DFT results

Q: What does DD-PBE0 on HSE06 geometries give for interstitial hydrogen paired with a missing boron atom in h-BN (space group P63/mmc, hexagonal) (at the measured lattice, charge 0, spin 1, about C2v symmetry, nucleus: B with 3 N at 1.40 to 1.45 Å, 1.4 Å from the atom with the most spin, mean of 2 alike, the lower in isotropic coupling's size of 2 such)?
A: The ¹¹B isotropic HFCC is -6.50 MHz, the b(¹¹B) (A∥ = a + 2b) is 3.47 MHz, the nuclear quadrupole coupling constant of ¹¹B is 3.50 MHz and the N↑ − N↓ in the atom's Voronoi cell is 0.004 electrons.

Q: What does r2SCAN meta-GGA give for CsHg (space group P-1) (r2SCAN structure, axes a < b < c)?
A: The mean Fermi velocity vF is 3.24 ×10⁵ m/s.